DFT results

Compound, Case, Functional, Remark, Result
the reaction Rh(CH2CHCH2)3* + O* → Rh(CH2CHCH2)2* + CH2CHCH2O* on Rh(111), -, r2SCAN+rVV10//rev-vdW-DF2, this method puts whole depositions too far uphill; the slab's lower magnetic state isn't used, reaction energy (each species adsorbed separately) -2.03 eV
reaction AlH2(Me-amd)* → AlH2* + Me-amd* on Al-terminated RuAl(100), "Me-amd: N,N'-dimethylacetamidinate", r2SCAN+rVV10//rev-vdW-DF2, this method puts whole depositions too far uphill, reaction energy (each species adsorbed separately) 0.27 eV
"SiBrI(a) → SiI(a) + Br(a) on the Si-terminated (111) face of TiSi2, Strukturbericht C54", -, r2SCAN+rVV10//rev-vdW-DF2, not checked against measurements, reaction energy (each species adsorbed separately) 0.01 eV
amorphous Al2O3 with 7.2 OH per nm², "reaction [C6H13S]* + MoO2Cl2 → Cl* + [C6H13S]MoO2Cl at a full inhibitor layer of hexanethiol (bound by HexSH + OH* → C6H13S* + H2O; 4.5 per nm²), less one molecule per cell,, 1.11 nm² cell", optB88-vdW//r2SCAN+rVV10, not checked against measurements; one patch of a glass that a learned potential made; the separated products may be too high; the slab has a lower form, reaction energy (from the separated reactants to the separated products) 0.52 eV
"Cu (111), bare", "reaction Zr(NMe2)4 → Zr(NMe2)3* + NMe2* (Zr(NMe2)4 = tetrakis(dimethylamido)zirconium) at a full inhibitor layer of butanethiol (bound by BuSH → C4H9S* + ½ H2; 6.1 per nm²), less one molecule per cell,, A = 1.48 nm² per cell", rev-vdW-DF2//r2SCAN+rVV10, "not checked against measurements; a product has no bond to the surface, and might desorb; a surface atom is drawn up, over an unknown barrier", reaction energy (from the separated reactants to the adsorbed products) 2.13 eV
elementary step CHC* → CH* + C* over Ru(0001) in the presence of 3.9 preadsorbed O* per nm², in-plane cell area 1.02 nm², optB88-vdW//rev-vdW-DF2, not checked against measurements, reaction energy (each species adsorbed separately) 0.27 eV
reaction Rh(acac)(CO)2* + H* → Rh(CO)2* + Hacac* on Al/Rh-terminated RhAl(110), "Hacac: acetylacetone (enol), acac: acetylacetonate", rev-vdW-DF2, this method puts whole depositions too far uphill, reaction energy (each species adsorbed separately) -0.13 eV
"loss of the CH3C(O)CHC(CH2)O ligand from Mo(CH3C(O)CHC(CH2)O)* to the Mo(321) surface, leaving Mo*", -, optB88-vdW//rev-vdW-DF2, this method puts whole depositions too far uphill, reaction energy (each species adsorbed separately) -0.06 eV